First-principles data

1. In₂O₃ (cubic, Ia-3) with a substitutional Mn content of 9.5×10²⁰/cm³ (3.12% of In lattice sites), neutral impurity under periodic boundary conditions, site surrounded by 6 O, site-symmetry group 2, cell held at the undoped r2SCAN lattice, without spin-orbit coupling: TASK on r2SCAN geometries (remark: not checked against measurements; another form is close in energy, and other methods may prefer it) calculated mean energy of the third-lowest majority-spin impurity band in the gap above the valence band edge 2.34 eV, calculated bottom of the third-lowest majority-spin impurity band in the gap (above the valence band edge) 2.33 eV, calculated top of the third-lowest majority-spin impurity band in the gap (above the valence band edge) 2.35 eV, occupancy of the third-lowest majority-spin impurity band within the band gap 0.0 %, share on Mn of the third-lowest majority-spin impurity band in the gap 56 %, share on Mn's neighbors of the third-lowest majority-spin impurity band in the gap 35 %
2. 4H-SiC (space group P6₃mc) with 1.56% of the Si atoms replaced by V (7.6×10²⁰ cm⁻³), uncharged dopants in a regular array, each on a quasi-cubic site next to 4 carbon atoms, r2SCAN lattice as before doping, mirror-only site symmetry, SOC ignored: TASK on r2SCAN geometries (remark: not checked against measurements; another form is close in energy, and other methods may prefer it) calculated mean energy of the third-lowest majority-spin impurity band in the gap above the valence band edge 2.86 eV, calculated bottom of the third-lowest majority-spin impurity band in the gap (above the valence band edge) 2.73 eV, calculated top of the third-lowest majority-spin impurity band in the gap (above the valence band edge) 2.96 eV, occupancy of the third-lowest majority-spin impurity band within the band gap 0.0 %, share on V of the third-lowest majority-spin impurity band in the gap 58 %, share on V's neighbors of the third-lowest majority-spin impurity band in the gap 11 %
3. 4H-SiC (P63mc) with Tl on 2.78% of the C sites (1.3×10²¹ cm⁻³), periodic array of neutral dopants, site beside 4 Si (hexagonal), at the undoped r2SCAN lattice, site symmetry 3m, no spin-orbit coupling: r²SCAN (remark: not checked against measurements; another form is close in energy, and other methods may prefer it) calculated mean energy of the third-lowest majority-spin impurity band in the gap above the valence band edge 1.89 eV, calculated bottom of the third-lowest majority-spin impurity band in the gap (above the valence band edge) 1.49 eV, calculated top of the third-lowest majority-spin impurity band in the gap (above the valence band edge) 2.18 eV, occupancy of the third-lowest majority-spin impurity band within the band gap 82 %, share on Tl of the third-lowest majority-spin impurity band in the gap 30 %, share on Tl's neighbors of the third-lowest majority-spin impurity band in the gap 25 %